Computed values

| Compound | Symmetry | Case | Method | Result |
|---|---|---|---|---|
| Sc3AuAl3Si2 | P-62m | - | r2SCAN | mean Bader basin volume (Sc) 11.6 Å³; mean Bader basin volume (Au) 33.9 Å³; mean Bader basin volume (Al) 9.5 Å³; mean Bader basin volume (Si) 29.7 Å³ |
| Sr2Mn2O4Se | Pnma | - | r2SCAN | energy of formation -2.45 eV/atom |
| SrLa2Sn2 | P4/mbm | Mössbauer signal from 119Sn nuclei | r2SCAN | isomer shift against CaSnO3 or SnO2 (Sn) 1.94 mm/s; quadrupole splitting (Sn) -0.88 mm/s; field gradient Vzz (Sn) 9.48 ×10²¹ V/m²; field gradient's asymmetry (Sn) 0.87 |
| Nb14FeIr | P4/mmm | - | r2SCAN | volume 17.2 Å³/atom |